DFT results

Compound  Theory  Remark  Result
R-3 MnTiO3(0001) on R-3 ZnTiO3(0001)  r2SCAN+rVV10  -  ideal work of separation (W_sep) 2.08 J/m2; minimum atom–atom distance between film and substrate 2.22 Å; interface dipole -0.628 eV
P-6m2 LiPd(10-10) on I41/amd Sn(110), fit 2  r2SCAN+rVV10  -  ideal work of separation (W_sep) 2.53 J/m2; minimum atom–atom distance between film and substrate 2.67 Å; CPD -0.0245 eV
GaN/AlxGa1−xN (x = 0.4375) on a (0001) GaN substrate  HSE06 + SOC  this method failed a lab check: barrier for holes  valence band offset (GaN relative to Al0.4375Ga0.5625N) 0.290 eV
Pm-3n Nb3Au(110) on Pm-3m BaZrO3(110)  r2SCAN+rVV10  this method failed a lab check: work of separation  ideal work of separation (W_sep) 2.30 J/m2
film of tetragonal Pr2O2Te(103) on cubic BaSnO3(110)  r2SCAN+rVV10 with HSE06 band edges  4f levels left out  valence band offset (Pr2O2Te relative to BaSnO3) 2.56 eV; conduction band offset (Pr2O2Te relative to BaSnO3) 2.22 eV
film of orthorhombic AlGaN2(100) [wurtzite (11-20)] on monoclinic InGa3N4(010) [wurtzite (11-20)]  r2SCAN+rVV10 with HSE06 band edges  -  valence band offset (AlGaN2 relative to InGa3N4) -0.794 eV; conduction band offset (AlGaN2 relative to InGa3N4) 1.41 eV
monolayer AlOCl stacked on monolayer GeI2  r2SCAN+rVV10 with HSE06 band edges  -  conduction band offset (AlOCl relative to GeI2) 2.19 eV
amorphous Al0.8Si0.2O0.97N0.42 in contact with GaN  r2SCAN with hybrid band edges  a learned potential made the glass; this method failed a lab check: barrier for electrons  conduction band offset (CBO, Al0.8Si0.2O0.97N0.42 relative to GaN) 2.47 eV